At the scalar-relativistic CCSD(T) level, an isolated pair of neutral Tc and Pt atoms (lowest electronic state found, relative to the separate atoms) (remark: not checked against measurements; lacks spin-orbit coupling, which matters here) shows a pair interaction energy at an interatomic distance of 1.2 Å of 92.57 eV, a pair interaction energy at an interatomic distance of 1.3 Å of 56.00 eV, a pair interaction energy at an interatomic distance of 1.4 Å of 33.40 eV, a pair interaction energy at an interatomic distance of 1.5 Å of 19.46 eV, a pair interaction energy at an interatomic distance of 1.6 Å of 10.90 eV and a pair interaction energy at an interatomic distance of 1.8 Å of 2.007 eV.

At the LAK on r2SCAN geometries level, an O atom (bonded to 2 In, 1 Ga and 1 Zn at 1.86 to 2.33 Å) in a-InGaZnO (In:Ga:Zn = 4:2:3) (defect-free, melt-quenched sample 3) (remark: such values missed their lab check; a learned potential made the glass) shows a ¹⁷O quadrupole coupling constant (C_Q) of -2.43 MHz.

At the optB88-vdW//r2SCAN+rVV10 level, the reaction Mo(cht)(CO)3 → C10H7MoO3* + H* (by C-H scission; Mo(cht)(CO)3 = tricarbonyl(cycloheptatriene)molybdenum) on Cu₂O(100) with 5.6×10¹⁴ cm⁻² bridging OH (copper native oxide model) (1.43 nm² periodic slab model) (remark: r2SCAN+rVV10 missed its lab check on barriers) shows an energy barrier with respect to the adsorbed state of 1.64 eV and a transition-state energy referenced to the reactants at infinite separation of 0.65 eV.

According to r2SCAN+rVV10, a free-standing (101) film of 5 cation layers cut from non-polar orthorhombic (Pbcn) Hf0.5Zr0.5O2 (indexed on a 4.9 × 5.7 × 5.2 Å cell, Hf and Zr in alternate planes, bare) (remark: not checked against measurements) has a polymorph energy of the bulk from which the slab was cut, measured from the monoclinic (P21/c) bulk of 131.9 meV per cation.

At the rev-vdW-DF2 level, Ru/Si-terminated CsCl-structured RuSi(110) with adsorbed cyclo[CH(SiI)CHCHCHCH] shows a d_min(Si–Ru), adsorbate Si to surface Ru of 2.43 Å, a shortest Si_ads–Si_surf distance of 2.58 Å, a d_min(C–Ru), adsorbate C to surface Ru of 2.28 Å, a d(I–Si) in the adsorbate of 2.52 Å, a d(Si–C) in the adsorbate of 1.98 Å and a longest intra-adsorbate C-C bond length of 1.52 Å.

At the HSE06 on r2SCAN geometries level, a Zn atom (bonded to 3 O and 1 H; to 5 O without the defect; 1.78 Å from the defect) at an O vacancy holding two H (charge 0; as two H on metals; the missing O was bonded to 2 Ga and 1 Zn; nearest metals Ga at 1.8 Å, Zn at 2.0 Å, Zn at 2.5 Å, Zn at 2.6 Å and Zn at 3.5 Å) in amorphous Ga-Zn-O with Ga:Zn = 1:2 (remark: such values missed their lab check; a learned potential made the glass; includes a lasting rearrangement of the glass) shows an electric quadrupole interaction constant C_Q(⁶⁷Zn) of 22.7 MHz.

At the rev-vdW-DF2 level, the reaction of adsorbed Mo(NH₂)(OH) with adsorbed H to produce adsorbed Mo(NH₂) and H₂O on the Mo/N-terminated (001) surface of β-Mo₂N (remark: this method missed its lab check; the program warned about an electronic state; a much lower path may exist) shows an activation barrier with respect to the separately adsorbed reactants of 2.36 eV.

According to r2SCAN+rVV10, the reaction SiH3(NSi2H6) → Si3NH7* + H* + H* (in which further bonds part too) on W(110) (clean surface) (1.13 nm² periodic slab model) (remark: not checked against measurements; other bonds change too; the path is probably at a poor site) has a reaction energy before product desorption, relative to the separated reactants of -5.54 eV.